Simulation summary

[PET-OMat-S (machine-learned potential)] Mo5Al2C2N (R-3m, #166): Hill-averaged shear modulus GH = 79.77 GPa, aggregate Young's modulus Y (VRH) = 212.9 GPa, second-order elastic constant C11 = 287.9 GPa, second-order elastic constant C12 = 159.1 GPa, second-order elastic constant C13 = 177.6 GPa, second-order elastic constant C33 = 331.4 GPa
[rSCAN] cubic perovskite SrSiO3, biaxially strained by -1% in the (001) plane: electron effective mass m* = 0.34 m_0
[r2SCANh] MgSnPSb (I2_12_12_1, #24), at the lattice parameters of MgSnPAs: theoretical minimum direct energy gap = 1.339 eV
[DFT (PBEsol)] MgHgGe2P4 (I-4), -1.2% uniaxial strain along [001]: mean atomic volume = 21.9 Å³/atom